Computed values

compound  symmetry  case  functional  result
Bi₂GeO₅  Cmc2₁  (001) biaxial strain, ε_∥ = +3%, ε_⊥ = 0  DFT-r2SCAN  energy relative to the unstrained cell 13.30 meV/atom; mean in-plane stress, positive in tension 4.780 GPa
Zr₄NiCu  I422  -  OFR2  volume 18 Å³/atom